Calculated properties

At the r2SCAN+rVV10 level, MoCl5 adsorbed on bare Si0.5Ge0.5(100), with buckled dimers (p(2×2)) (coverage 0.82 per nm², intact) (remark: the gap nearly closes, so it's sensitive to the cell and method; one random arrangement of the alloy; at best metastable, as a reacted form is lower in r2SCAN+rVV10) shows a shortest bond length between an Mo atom of the adsorbate and an Ge atom of the surface of 2.67 Å, a shortest bond length between an Cl atom of the adsorbate and an Ge atom of the surface of 2.23 Å, a shortest bond length between an Cl atom of the adsorbate and an Si atom of the surface of 2.19 Å and a largest Δd(Mo-Cl) on adsorption of 0.413 Å.